At the HSEsol level, Fr₄K₂IBr₅ [Cm, no. 8] (remark: doubtful: it includes the strain energy of another functional's geometry) shows a ΔH_mix relative to Fr₂KI₃ (P3̄m1) and Fr₂KBr₃ (P3̄m1) of 2.950 meV per atom.